Computed values

We ran r²SCAN+rVV10 on a C atom (in a molecule with no bond to the surface; bonded to 3 H and C) of intact adsorbed BuPO3H2 on amorphous SiO<sub>2</sub> surface at a coverage of 4.1 OH per nm² (adsorption density 0.69 nm⁻²) (remark: one small patch, and a learned potential made the glass; the surface is metastable, as it has a lower form) and found that its length of the C–H bond is 1.09 angstrom, its C–C bond length is 1.52 angstrom and its perpendicular height above the outermost heavy atom of the adsorbate-free substrate is 0.3 angstrom.